{"compound": "alpha-Ge", "system": "under an applied pressure of 1 GPa", "method": "MS1", "calculated band gap [eV]": 0.43}
{"compound": "Cd2Hg3STe4", "space_group": "#8", "system": "-2.4% axial strain in the [010] direction", "method": "PBEsol0+SOC", "calculated band gap [eV]": 0.67}
{"compound": "GeO2", "space_group": "#72", "system": "under an applied pressure of 6 GPa", "method": "rVV10", "remark": "doubtful: it relaxed to a cell whose proportions differ from the given one's by over 8%", "calculated band gap [eV]": 2.01, "observed": "GeO2 (rutile, P42/mnm) at ambient pressure: band gap 4.68 eV"}
{"compound": "ZrAgZn4", "space_group": "#216", "method": "HSE06 hybrid DFT", "calculated band gap [eV]": 0.00}
{"compound": "ZnGeAs2", "space_group": "#33", "method": "HISS", "calculated band gap [eV]": 1.52, "observed": "ZnGeAs2 (chalcopyrite, I-42d): band gap 1.16 eV"}
{"compound": "PtAu5", "space_group": "#65", "system": "(100) biaxial strain, ε∥ = -3.6%, ε⊥ = 0", "method": "DFT (PBEsol)", "calculated band gap [eV]": 0.00}
{"compound": "BaCN2", "space_group": "#166", "system": "(0001) biaxial strain, ε∥ = +1%, ε⊥ = 0", "method": "DFT (PBEsol)", "calculated band gap [eV]": 2.86}
{"compound": "SnS3", "space_group": "#123", "method": "DFT-LDA", "calculated band gap [eV]": 0.00}
{"compound": "AlSb3S2Se4", "space_group": "#8", "method": "LMBJ", "calculated band gap [eV]": 1.73}
{"compound": "PdNiIn2", "space_group": "#225", "method": "HISS+SOC", "calculated band gap [eV]": 0.00}
{"compound": "Zr4SSe7", "space_group": "P3m1", "method": "HSE06+D3(BJ)", "calculated band gap [eV]": 1.04}
{"compound": "beta-SrCN2", "system": "+1.8% shear, axes [11-20] and [0001]", "method": "MN12-SX", "calculated band gap [eV]": 3.59}
{"compound": "LaYFe2Ge2Si4", "space_group": "#38", "method": "HSE06 hybrid DFT", "calculated band gap [eV]": 0.00}
{"compound": "MgCdSi2Sb4", "space_group": "#82", "method": "AM05+SOC", "calculated band gap [eV]": 0.45}
{"compound": "Ta3Mo5", "space_group": "#69", "method": "BEEF-vdW", "calculated band gap [eV]": 0.00}
{"compound": "Cs4AuCuAs2", "space_group": "#12", "system": "under an applied pressure of 8 GPa", "method": "HSE06 hybrid DFT", "calculated band gap [eV]": 1.14}
{"compound": "La2S2Te", "space_group": "#71", "method": "HSE06 hybrid DFT", "calculated band gap [eV]": 2.76}
{"compound": "SnSiO4", "space_group": "#82", "system": "uniaxial strain ∥ [100]: -3.6%, transverse dimensions constant", "method": "HSE06 hybrid DFT", "calculated band gap [eV]": 5.23}
{"compound": "Cu3Sc2AlO6", "space_group": "C2/m", "method": "SCAN", "calculated band gap [eV]": 2.41}
{"compound": "Ta2W3CN4", "space_group": "#187", "system": "in the Ta2Nb3CN4 lattice", "method": "DFT-LDA", "calculated band gap [eV]": 0.00}
{"compound": "δ-WN", "space_group": "#187", "system": "+2.25% shear, axes [0001] and [1-100]", "method": "HSE06 hybrid DFT", "calculated band gap [eV]": 0.00}
{"compound": "CdPb2S3", "space_group": "#71", "system": "ε_biax = +0.8% in the (001) plane", "method": "DD-RSH-CAM", "calculated band gap [eV]": 1.12}
{"compound": "Ti3VC2N2", "space_group": "#166", "method": "HSE06 hybrid DFT", "calculated band gap [eV]": 0.00}
{"compound": "Mg4SeTe3", "space_group": "#121", "system": "(001) biaxial strain, ε∥ = +1.6%, ε⊥ = 0", "method": "r2SCAN+D4", "calculated band gap [eV]": 2.75}